Computed values

MoP (molybdenum monophosphide) (space group I4_1md), (110) surface, film 5.6 angstroms in thickness / GGA-PBEsol / surface energy: 2.31 J/m²
MgLi3 (space group Pm-3m), Hg replacing Li (Hg_Li), 1-in-24 replacement / HSE06 (remark: doubtful) / substitution energy: -1.01 eV
LaPdGa2Si(100) surface (space group Imm2), film 4.2 angstroms in thickness / HSE06 / calculated band gap: 0.00 eV
ordered GaTe0.5Se0.5 (space group C2/m), sheet, 1 monolayer / MS0 / electron effective mass: 0.20 electron masses
scheelite-type hafnium germanate, Cu replacing Hf (Cu_Hf), 1-in-8 replacement / MACE-MPA-0+D3(BJ) (machine-learned potential) / substitution energy: 12.61 eV
Sr3Pd4Sb4 (space group Pmmm), neutral antisite Pd on the Sb sublattice (Pd_Sb) (10-fold site), 33-atom simulation cell / r²SCAN / mean outward shift of the defect site's first shell of neighbours: -0.038 Å / largest shift of a host atom: 0.192 Å
Ti5Rh4Pt (space group P4/mmm) / r²SCAN / volume: 14.9 Å³ per atom
SrY2Al9 (space group R-3m), neutral Sr vacancy, 48-atom cell, from the pure elements / r²SCAN+SOC / formation energy: 1.84 eV
CuGaCl2I2 (space group P1) / GW (G0W0@r²SCAN) / calculated widest gap near the Fermi level: 3.850 eV / calculated gap between filled and empty levels: 3.850 eV
Pd5SnSe (space group P4/mmm), neutral Pd vacancy (12-fold site), 28-atom cell / HISS / density of states within about 0.4 eV of the Fermi level: 0.439 states/eV per atom
LaCoGe3 (space group I4mm), Sn replacing Ge (Sn_Ge) (5-fold site), 1-in-15 replacement / MACE-MPA-0 (machine-learned potential) / substitution energy: 0.65 eV
WCr3 (space group Fm-3m), (110) surface, 10.3 Å film / r²SCAN / surface energy: 3.48 J/m²